Calculated properties

mBEEF gives the Mg_Sb defect (6-fold site) in Sb4Te3 (No. 166) (1 of 16 replaced) a substitution energy E_sub of -1.65 eV. r2SCAN+D3(BJ) gives the F_O defect (site 4 of 6) in VO3 (No. 12) (1 of 24 replaced) (remark: doubtful: it includes the strain energy of another functional's geometry) a substitution energy E_sub of -0.61 eV. BEEF-vdW predicts that the neutral V_Sn defect (next to 3 Ge and 1 Si) in ordered Sn0.3125Ge0.375Si0.3125 (No. 156) (64-atom simulation cell, with respect to the elemental phases) (remark: doubtful: it includes the strain energy of another functional's geometry) has a ΔE_f of 1.42 eV. LDA predicts that a neutral As vacancy (site 2 of 4) in In6NPAs4 (Pm) (24-atom cell, from the pure elements) (remark: doubtful: it includes the strain energy of another functional's geometry) has a ΔE_f of 2.19 eV. PBEsol predicts that TlFeBr4 (No. 52) (remark: not the ground state) has a highest spin moment of any atom of 3.637 μB. PET-MAD-S 1.6 (machine-learned potential) gives Hf3Ti2In3 (No. 193) a bulk elastic modulus of 102 GPa. AM05 gives Sn substituting for Al (next to 8 Al, 2 Cu and 2 Ti) in TiAgCuAl9 (P4mm) (1 in 36) (remark: doubtful: it includes the strain energy of another functional's geometry) a substitution energy E_sub of 1.05 eV. MS0 gives a (100) film of CeCu2Si2 (about 8 Å thick) a work function φ of 3.90 eV. PBEsol predicts that the (100) surface of VNi5 (Cmmm) (3.5 Å film) has a surface energy of 2.77 J m⁻². PBEsol gives the (100) surface of NiHfAs2 (P4/nmm) (9.5 Å film) a calculated bandgap energy of 0.00 eV. r2SCAN gives HfWAg (No. 129) a calculated bandgap energy of 0.00 eV. PBEsol gives the I_Se defect (4-fold site) in BaScCuSe3 (No. 63) (1 of 18 replaced) a substitution energy E_sub of 1.35 eV.